Boltzmann equation in PET-MAD, on a structure that the potential relaxed and DFT didn't predicts that MgCd2Sb2 (P42/nmc) (temperature: 300) has an average phonon linewidth-to-frequency ratio at 300 K from the Boltzmann transport equation with a machine-learned interatomic potential of 11.54 %.

HSE gives La2BaO2F4 (I4/mmm) a calculated direct band gap of 6.15 eV.